Calculated properties

DFT-PBE gives TaNbP2 (Imm2) a K0 of 197 GPa. DFT-r2SCAN predicts that Al₃AsP₂ (P3m1) has a K0 of 85 GPa. SevenNet-0 (machine-learned potential) gives Ge₄Ni₂PdPt (Pm) a K0 of 135 GPa. PBE+D3(BJ) gives Al₄SSe₂Te (P3m1) a K0 of 30 GPa. DFT-PBEsol gives cubic Cl₃CsPb a K0 of 25 GPa. In the lab, it shows a bulk modulus of 20.5 GPa (cubic perovskite, 323 K, adiabatic, from single-crystal constants, pulse ultrasonic elastic constants). PET-OMat-S (machine-learned potential) predicts that Fe₂Ni₄PdPt (Pmmm) has a K0 of 160 GPa. PET-OMat-S (machine-learned potential) predicts that AlN₈Sc₄Y₃ (Pmmm) has a K0 of 175 GPa. GFN1-xTB (tight binding) gives S₄Se₄SnW₃ (Pmm2) (remark: doubtful: it relaxed to a cell whose proportions differ from the given one's by over 8%) a K0 of 55 GPa.